First-principles data

Calculations on gray antimony (Sb) with DFT-PBEsol (remark: doubtful: the k-mesh, or the interpolation on it, may be too coarse) yield a density of states within about 0.4 eV of the Fermi level of 0.227 states/eV per atom.

With vdW-DF-cx, we obtain for a cadmium atom occupying a palladium lattice site (site 3 of 4) in keithconnite (Pd20Te7) (1-in-20 replacement) a density of states within about 0.4 eV of the Fermi level of 0.445 states/eV per atom.

Calculations on a vanadium atom occupying a chromium lattice site in SrMnCr2O8 (P-3) (1-in-6 replacement) with DFT (r2SCAN) (remark: not the ground state; doubtful) yield a substitution energy of -1.74 eV.

Calculations on a neutral carbon-site vacancy (site 1 of 3) in Ti3Nb2Al2C3 (R3m) (calculated in a cell of 40 atoms) with DFT (r2SCAN) yield a mean outward shift of the defect site's first shell of neighbours of 0.069 Å and a largest shift of a host atom of 0.072 Å.